First-principles data

## Ca3N2 [P-3m1]
r2SCAN results
density: 2.88 g/cm³
energy above competing phases: 87 meV/atom
cohesive energy: 4.04 eV/atom
measured: Ca3N2 (hexagonal): density 2.62 g/cm³

## Hf4N5 [I4/m], (310) surface
r2SCAN results
surface energy: 1.39 J/m²

## W2MoAu2Si5 (tungsten molybdenum gold silicide) [P4/nmm, tetragonal], (001) facet, another cut of the same face
r2SCAN results
surface energy: 1.12 J/m²

## La2O2Te [P-3m1, trigonal]
HSE06 results
calculated least direct gap: 2.14 eV
calculated band gap with spin-orbit coupling: 1.73 eV
density: 6.48 g/cm³
energy above competing phases: 108 meV/atom

## Cs2Rb3Na2Ag8V5O20 [I-42m]
r2SCAN+rVV10 results
net magnetic moment: 0.00 μB per atom

## AgTeO3 [P2_1/m, monoclinic]
r2SCAN results
formation energy: -0.80 eV per atom

## η-W3Co3C(100)
r2SCAN results
work function: 4.12 eV

## Mg2InPSe2 [Imm2, orthorhombic]
HSE06 results
calculated least direct gap: 2.65 eV

## Sm2WC2 (samarium tungsten carbide) [P4_2/mnm, tetragonal], (113) facet
r2SCAN results
surface energy: 1.54 J/m²

## Al4TaN5 (aluminum tantalum nitride) [P3m1, trigonal]
r2SCAN results
net magnetic moment: 0.00 μB per atom

## PtGe2 (platinum germanide) [P2_1/c, monoclinic]
r2SCAN results
calculated band gap: 0.00 eV
measured: PtGe2 (Pnnm): band gap 0 eV (metallic, no gap)

## Ni4RuAlTe2 [I4/mmm]
r2SCAN results
calculated band gap: 0.00 eV

## Ni6GaSi (nickel gallium silicide) [P4/mmm, tetragonal]
r2SCAN results
formation energy: -0.36 eV per atom

## Nb2CP [P63/mmc]
r2SCAN results
volume: 13.7 Å³ per atom

## GeS2 [I-42d, tetragonal]
HSE06 results
calculated band gap: 4.09 eV
measured: GeS2 (amorphous): optical gap 3.07 eV

## In2Zr6P3S6(0001) [R32, rhombohedral]
r2SCAN results
work function: 3.70 eV